Relaxed structures from a DFT study of the gas-phase oxidative addition Ir(hfac)(CO)2 + SiH2Cl2 → IrH(SiHCl2)(hfac)(CO)2; hfac: hexafluoroacetylacetonate

They can include metastable forms and fragments. Learned potentials proposed many of the starting structures.

A free molecule (7 C, 2 Cl, 6 F, 3 H, 1 Ir, 4 O and 1 Si atoms, singlet), relaxed in ωB97X-D3(BJ):
24
pbc="F F F"
Ir 1.324 0.329 -0.614
C 2.458 0.132 -2.08
O 3.143 -0.019 -2.973
C 0.827 2.268 -0.98
O 0.591 3.356 -1.16
Cl 4.848 -0.247 0.177
Si 3.172 0.829 0.688
H 2.908 0.574 2.117
Cl 3.721 2.815 0.543
H 1.732 -1.17 -0.213
O 0.188 0.388 1.12
C -0.958 -0.124 1.286
C -1.805 -0.729 0.362
H -2.756 -1.119 0.713
C -1.508 -0.818 -1.014
O -0.481 -0.442 -1.614
C -2.583 -1.412 -1.96
F -2.037 -2.328 -2.767
F -3.097 -0.43 -2.72
F -3.592 -1.992 -1.293
C -1.424 0 2.754
F -1.511 1.295 3.093
F -0.539 -0.59 3.569
F -2.622 -0.565 2.963
